[r²SCAN] Cu substituting for Si at the Σ5 (310)[001] symmetric tilt grain boundary in fluorite CoSi2, 1.12 solute atoms per nm² (remark: a lower structure may exist): shortest Cu-Co contact = 2.37 Å, shortest Cu-Si contact = 2.38 Å, Bader partial charge on the Cu solute = -0.28 e, extra boundary-normal displacement of the grains compared with the clean boundary (positive = expansion) = 0.00 Å